HSE06 on r²SCAN geometries run on a-InGaZnO4 obtained at a quenching rate of 3 K ps⁻¹, O atom (bonded to 1 Ga and 2 Zn; 3.66 Å from the defect) at an O vacancy (charge +2; the missing O was bonded to 1 In, 1 Ga and 2 Zn; nearest metals Ga at 1.9 Å, In at 2.1 Å, Zn at 2.5 Å, Zn at 2.5 Å and In at 3.7 Å) (remark: such values missed their lab check; a learned potential made the glass) finished: quadrupole coupling C_Q of ¹⁷O = 5.38 MHz